zinc-blende BP [F-43m], Cr on B's site, charge -1; DFT-HSE06 (remark: from a small supercell, whose images affect the defect strongly); d(Cr–P) for the 4 closest P atoms: 2.13 Å; Cr–P bond-stretching force constant (4 nearest P neighbours): 15.8 eV/Å²
zincblende aluminum phosphide, Cr substituting for Al (CrAl), q = +1, spin state 2S = 2; DFT-HSE06; d(Cr–P) for the 4 closest P atoms: 2.34 Å; Cr–P bond-stretching force constant (4 nearest P neighbours): 6.8 eV/Å²